Within r2SCAN+rVV10, initially bare W(110), after adsorbing 10.6 Cl per nm² (0.85 nm² cell) (remark: from a provisional projection) is found to have a mean ICOHP of the intact back bonds to W before the modification (surface W bonded to 2 Cl of the added atoms) of -2.60 eV and a mean ICOHP of the intact back bonds to W after the modification (surface W bonded to 2 Cl of the added atoms) of -2.38 eV.